compound; system; functional; remark; result
α-cristobalite SiO2(101) with 4.9 single Si-OH groups per nm²; reaction O-H* + SiMe3Cl + pyridine → O-SiMe3* + pyridine·HCl (first ligand exchange), 1.63 nm² cell; ωB97M-V//r²SCAN+rVV10 with a CCSD(T) cluster correction; not checked against measurements; "coadsorption energy of the two molecules prior to reaction (negative when bound) -1.39 eV; reaction energy after desorption of the gaseous product, relative to the separated reactants -0.63 eV; reaction energy from separated reactants to adsorbed products, before desorption -1.64 eV; ΔE_des of the gaseous product 1.01 eV"
(2×1) Si(100) with H on every dimer atom, one each; etch step (*Si)2(*SiH)SiF + HF(g) + HF(g) → (*Si)(*SiH)SiF2 + *SiH + HF(g) (HF breaking the Si-Si back bond, with a second HF as the proton's relay), 1.18 nm² cell; ωB97M-V//r²SCAN+rVV10 with a CCSD(T) cluster correction; not checked against measurements; "coadsorption energy of the two molecules before reaction (negative = bound) -0.70 eV; ΔEr from isolated reactants to desorbed products -0.79 eV; reaction energy from the separated reactants to the adsorbed products, before desorption -1.02 eV; energy change on desorption of the gaseous product 0.24 eV"